DFT results

Crystal & Symmetry & Functional & Calculated density [g/cm3] & ⟨d$_{NN}$⟩ [Å] & Lattice parameter a [Å] & Cell parameter along the b axis [Å] & ⟨d⟩ from the Ge site to its 2 NNs [Å] \\
\hline
GeOS3Zr & Amm2, orthorhombic & DFT (PBE) & 4.027 & 2.226 & 3.559 & 8.100 & 2.308 \\